Simulation summary

Zn4GeSiO8 in I-4, uniaxial [100] strain of +4.5%
functional: DFT-PBEsol
unit cell dimension c: 6.437 Å
ρ: 4.932 g cm⁻³
mean NN distance: 1.781 Å
shortest Ge–neighbor distance in the first coordination shell: 1.764 Å
longest center-to-vertex distance in the Ge coordination polyhedron: 1.766 Å
average transverse strain: -1.910 %